DFT results

We ran r²SCAN+rVV10 on a Zr atom (in C6H18N3Zr; bonded to 3 N, and to 2 O of the surface) of the adsorbed product of the step O-H* + Zr(NMe2)4 → O-Zr(NMe2)3* + HNMe2 on amorphous Ta2O5 with 4.7 OH groups/nm² (surface concentration Γ = 0.79 nm⁻²) (remark: one small patch, and a learned potential made the glass; the surface is metastable, as it has a lower form; the product may have lower forms) and found that its minimum bond distance r_min(Zr–N) is 2.04 Å, its maximum bond distance r_max(Zr–N) is 2.10 Å, its closest Zr–O contact distance to the surface is 1.99 Å, its Zr-O bond length to surface (max) is 2.71 Å and its height along the surface normal, measured from the adsorbate-free slab's topmost heavy atom is 0.5 Å.